DFT results

AlH₂(CH₃) on Al-terminated D0₂₃-ZrAl₃(110) by RPBE//rev-vdW-DF2 (remark: the same calculation in rev-vdW-DF2 missed its lab check on binding energies) → harmonic free energy of adsorption at 10 Pa (200 °C) -0.41 eV, harmonic free energy of adsorption at 10 Pa (300 °C) -0.14 eV, harmonic free energy of adsorption at 10 Pa (400 °C) 0.12 eV